At the r2SCAN level, monoclinic Cm$_{2}$Cl$_{5}$ (C2/c) shows a m$_{h}$ at 2° to [001] of 15 m₀.
According to r2SCAN+U, cubic ZrPuBa$_{2}$O$_{6}$ (Fm$\bar{3}$m) has an electric field gradient V$_{zz}$ at Ba of 0.48 ×10²¹ V/m², an EFG asymmetry parameter η at the Ba site of 0.00, a magnitude of the Ba quadrupole coupling constant of 2.75 MHz, a highest NQR transition frequency for Ba of 1.37 MHz, an electric field gradient V$_{zz}$ at Zr of 1.21 ×10²¹ V/m² and an EFG asymmetry parameter η at the Zr site of 0.00.
According to r2SCAN, Zr3Fe4Sn4 (Pnma) has a Sn 5p electron count per atom (filled states) of 3.1 and a normalized first moment of the occupied Sn 5p projected density of states about E$_{F}$ of -3.34 eV.
According to r2SCAN+rVV10, hexagonal Nb$_{2}$Cs$_{3}$Br$_{9}$ (P6$_{3}$/mmc) has a net magnetization of 0.00 μB per atom.
At the r2SCAN+SOC level, monoclinic ScAgRbCl$_{5}$ (C2/c) shows a SOC-induced valence-band spin splitting of 0.00 meV, a valence-band linear Rashba/Dresselhaus spin-splitting coefficient of 0.00 eV Å, a CB spin splitting of 0.00 meV and a conduction-band spin-splitting constant α of 0.00 eV Å.
According to HSE06, CsAg2F7 (C2/c) has a calculated band gap of 3.04 eV.
At the r2SCAN level, rhombohedral AuPt$_{8}$Sr$_{3}$ (R3m) shows a total DOS at the Fermi energy calculated with SOC of 0.66 per eV per atom.
At the r2SCAN level, orthorhombic SnAlY$_{2}$ (Amm2) shows a Drude plasma frequency of 3.17 eV, a root-mean-square Fermi velocity of 3.95 ×10⁵ m/s, an electrical resistivity times electron MFP of 20.5 ×10⁻¹⁶ Ω m², a plasma frequency along the direction where it is lowest of 1.67 eV, a maximum plasma energy ħω_p of 4.44 eV and a resistivity–mean free path product along the best axis of 10.5 ×10⁻¹⁶ Ω m².
According to r2SCAN, cubic Pd$_{6}$YO$_{8}$ (Fm$\bar{3}$m) has an electric field gradient V$_{zz}$ at Y of 0.00 ×10²¹ V/m², an electric field gradient V$_{zz}$ at O of -9.59 ×10²¹ V/m², an EFG asymmetry parameter η at the O site of 0.00, a magnitude of the O quadrupole coupling constant of 5.93 MHz and a highest NQR transition frequency for O of 1.78 MHz.
At the r2SCAN+rVV10 level, rhombohedral Nb$_{2}$TaIn$_{2}$S$_{6}$ (R32) shows a Fermi-level density of states of 0.26 per eV per atom.
At the r2SCAN level, ZrPdAu4 (C2/m) shows a volume per atom of 17.4 A^3/atom.
At the r2SCAN level, monoclinic Rh$_{2}$Ni$_{2}$W (C2/m) shows a W 5d electron count per atom (filled states) of 4.9, a normalized first moment of the occupied W 5d projected density of states about E$_{F}$ of -3.36 eV, a Ni 3d electron count per atom (filled states) of 8.8, a normalized first moment of the occupied Ni 3d projected density of states about E$_{F}$ of -2.05 eV, a Rh 4d electron count per atom (filled states) of 8.2 and a normalized first moment of the occupied Rh 4d projected density of states about E$_{F}$ of -3.24 eV.
At the r2SCAN+rVV10 level, triclinic C$_{14}$H$_{12}$Co$_{3}$N$_{2}$O$_{12}$ (P$\bar{1}$) shows a formation energy per atom of -0.65 eV per atom.
At the r2SCAN level, YbNi2As2 (I4/mmm) shows a formation energy per atom of -0.78 eV per atom.
According to r2SCAN, tetragonal PuAc$_{2}$N$_{4}$ (I4/mmm) has a minimum Pu–N interatomic distance of 2.12 Å and a minimum Ac–N interatomic distance of 2.55 Å.
At the r2SCAN level, monoclinic Pd$_{3}$BaSi$_{2}$ (C2/m) shows a compression modulus of 97 GPa.
At the r2SCAN level, orthorhombic Pt$_{2}$La$_{7}$S$_{2}$ (Imm2) shows an average Bader charge of La of 1.06 e, an average Bader charge of Pt of -2.18 e and an average Bader charge of S of -1.54 e.
According to r2SCAN+rVV10, BaSn2S3 (C2/c) has a pressure derivative of the band gap of -140 meV/GPa, a calculated slope of E$_{g}$ versus the natural logarithm of volume of 2.99 eV, a calculated a$_{V}$ (lowest direct gap) of 3.32 eV and a bulk modulus −V(∂P/∂V) of 21.4 GPa.
According to r2SCAN, monoclinic HoTbNa$_{2}$S$_{4}$ (P2/m) has a m$_{e}$* of 0.57 m₀.
According to r2SCAN, Sr3Au2Zn9 (Immm) has a L* (CIELAB colour) of 83, an a* of 3, a CIELAB b* (+ yellow, − blue) of -1 and a C* (CIELAB color) of 3.
According to r2SCAN+rVV10, tetragonal MgCaRb$_{2}$Sb$_{2}$ (P$\bar{4}$m2) has a m$_{e}$* of 0.20 m₀.
According to r2SCAN+rVV10, Y5As4Te (C2/m) has a C$_{46}$ of -16.8 GPa.
According to r2SCAN, orthorhombic AuSr$_{2}$ (Pnnm) has a total DOS at the Fermi energy calculated with SOC of 0.57 per eV per atom.
At the r2SCAN+U level, FeP3O9 (P212121) shows a calculated band gap of 3.22 eV.
According to r2SCAN, orthorhombic CuCa (Cmcm) has a 450 nm reflectance of 56 %, a 550 nm reflectance of 71 %, a 633 nm reflectance of 64 % and a 650 nm reflectance of 63 %.
According to r2SCAN, Mg4Hf (I4/mmm) has an unscreened free-carrier plasma energy ħω_p of 4.99 eV, a smallest principal value of unscreened ħω_p of 3.50 eV, a lowest plasmon excitation energy of 12.46 eV, a localised surface plasmon Q factor (−ε$_{1}$/ε$_{2}$) for 633 nm light of 0.38, a solar absorptance of an opaque sample of 27 % and a daylight transmittance of a 10 nm film of 13 %.
According to r2SCAN+rVV10, orthorhombic Bi$_{2}$In$_{2}$Ca (Cmcm) has an interband contribution to ε$_{2}$ at 3 eV of 14 and an interband contribution to ε$_{2}$ at 5 eV of 3.8.
According to r2SCAN+rVV10, n-decane (C$_{10}$H$_{22}$) has a C$_{44}$ of 4.3 GPa, a C$_{55}$ of 7.0 GPa, a C$_{66}$ of 3.7 GPa, a C$_{14}$ of 1.0 GPa, a C$_{15}$ of 0.9 GPa and a C$_{16}$ of -0.6 GPa.
According to r2SCAN, cubic CrAg$_{3}$O$_{4}$F (P$\bar{4}$3m) has an electric field gradient V$_{zz}$ at Ag of -1.90 ×10²¹ V/m², an EFG asymmetry parameter η at the Ag site of 0.00, an electric field gradient V$_{zz}$ at Cr of 0.00 ×10²¹ V/m², an electric field gradient V$_{zz}$ at O of 2.32 ×10²¹ V/m², an EFG asymmetry parameter η at the O site of 0.00 and a magnitude of the O quadrupole coupling constant of 1.44 MHz.
At the r2SCAN level, tetragonal Rh$_{5}$Y$_{4}$Sr (P4/mmm) shows a L* (CIELAB colour) of 73, an a* of 5, a CIELAB b* (+ yellow, − blue) of 11 and a C* (CIELAB color) of 12.
At the r2SCAN level, cubic Mn$_{13}$Ho$_{10}$C$_{18}$ (I$\bar{4}$3m) shows an average Bader charge of Ho of 1.79 e, an average Bader charge of Mn of 0.59 e and an average Bader charge of C of -1.42 e.
According to r2SCAN shifted to the HSE06 gap, monoclinic GdKGe$_{2}$O$_{6}$ (C2/c) has a 589 nm refractive index for polarization 14° off the c-axis of 1.73, a refractive index along the b axis at 589 nm of 1.77 and a n(589 nm) at 28° from the a axis of 1.77.